PBEsol+D3(BJ) gives C20H8S2 (P21/c, no. 14) (at p = 6 GPa) a calculated band gap of 2.0 eV.

GGA-PBEsol gives ordered Mg0.5Cd0.25Hg0.25Se (I-42m, no. 121) a calculated band gap of 1.0 eV.

HSE12s+SOC predicts that Lu3O (P63/mcm) (on the lattice of Sc3O) has a calculated band gap of 0.0 eV.

HSE06 hybrid DFT predicts that SnIrZrLi (P42/mmc, no. 131) has a calculated band gap of 0.0 eV.

vdW-DF3-opt2 predicts that Ag4Mg2Sr (I4/mmm, no. 139) (ε_[110] = +3%, uniaxial) has a calculated band gap of 0.0 eV.

optB88-vdW gives ZnV3 (Pm-3m, no. 221) (ferromagnetic (111) planes stacked antiferromagnetically) a calculated band gap of 0.0 eV.

DFT-LDA predicts that GaAlPAs (Pmm2) (at 1.5 GPa) has a calculated band gap of 1.1 eV.

LAK gives Li2CaAg2As2 (R-3m) a calculated band gap of 0.0 eV.

DFT-LDA gives CrTlF6 (R-3, no. 148) ((0001)-plane biaxial strain: +1.5%) a calculated band gap of 0.2 eV.

GGA-PBEsol predicts that YNaKCsCl6 (F-43m, no. 216) has a calculated band gap of 5.0 eV.

HSE06 hybrid DFT gives Rh2UGe2 (I4/mmm, no. 139) (+2.4% axial strain along [100] at fixed cross-section) a calculated band gap of 0.0 eV. Measurements on unstrained Rh2UGe2 (phase not stated) find a band gap of 0 eV (a metal, no gap).

SCAN0 gives C28H12F4N4O2S2 (P-1) (at 2 GPa) a calculated band gap of 1.5 eV.

HSEsol predicts that Pt2Ni3Co5 (Amm2, no. 38) has a calculated band gap of 0.0 eV.

r2SCAN meta-GGA gives MnHg4Se4Te (I-4, no. 82) a calculated band gap of 0.0 eV.

HSE06 hybrid DFT predicts that Sc2OS2 (P4/nmm, no. 129) (+3.6% (001) biaxial strain, out-of-plane dimension fixed) has a calculated band gap of 0.9 eV.

HSE06 hybrid DFT predicts that CdCs2PH (P21/m, no. 11) has a calculated band gap of 2.3 eV.

GGA-PBEsol gives TiPt7 (P-6m2) a calculated band gap of 0.0 eV.

GGA-PBEsol gives Al4B2As5Sb (P3m1, no. 156) (constrained to the Ga4B2As5Sb lattice) a calculated band gap of 0.0 eV.

HISS gives C2H2N2S2 (Pbca, no. 61) (at p = 4.5 GPa) (remark: doubtful: the cells may differ in a second way, such as a distortion that only some of them made, so their differences needn't come from the stated change) a calculated band gap of 4.0 eV.

r2SCAN+D3(BJ) predicts that C16H8N2 (P-1, no. 2) has a calculated band gap of 1.5 eV.

r2SCAN meta-GGA gives IrLi5O4 (C2/m, no. 12) a calculated band gap of 0.2 eV.

r2SCAN0 predicts that Mn2P2O7 (P21/c, no. 14) has a calculated band gap of 5.9 eV.

mBEEF gives Hf7TaN4 (P3m1, no. 156) ((0001)-plane biaxial strain: -1.6%) a calculated band gap of 0.0 eV.

HSE06 hybrid DFT predicts that InLa2Te (Cmcm, no. 63) has a calculated band gap of 0.0 eV.

SCAN+rVV10 predicts that Ga3AgEu (I4mm, no. 107) (remark: not the ground state) has a calculated band gap of 0.0 eV.

MN12-L gives Al8W (I4/mmm, no. 139) ((001)-plane biaxial strain: +2%) a calculated band gap of 0.0 eV.

HSE06+D3(BJ) gives ScOF (Pmmn) a calculated band gap of 6.5 eV.

GGA-PBEsol gives PtSc6S2 (P-62m, no. 189) a calculated band gap of 0.0 eV.

MVS gives Al4Nb2Dy (I4/mmm, no. 139) a calculated band gap of 0.0 eV.

DFT-LDA gives C2H6Cl2SO (P21, no. 4) a calculated band gap of 2.5 eV.

r2SCAN meta-GGA predicts that Nb2TaN3 (Immm, no. 71) has a calculated band gap of 0.0 eV.

HSE06 hybrid DFT predicts that Ir8Si (I4/mmm, no. 139) (constrained to the Ni8Si lattice) has a calculated band gap of 0.0 eV.